A15 W, +2% uniaxial strain along [111]
functional: r2SCAN meta-GGA
remark: doubtful: the average over energy may be far from the value at the Fermi level itself, and can even change the other way
density of states within about 0.2 eV of the Fermi energy: 0.326 states/eV per atom